Computed values

Crystal	System	Theory	Interatomic distance R(C-I) of the cleaving bond [Å]	Breaking-bond C-I MBO	Forming Co–C bond length [Å]	BO_Mayer(Co–C) of the forming bond	Forming Co–I bond length [Å]	BO_Mayer(Co–I) of the forming bond
oxidative addition (OA) saddle point of the gas-phase reaction CoCl2 + CH3CH2I → Co(C2H5)Cl2I	quartet path	ωB97X-D3(BJ)	2.94	0.23	2.11	0.61	2.45	1.02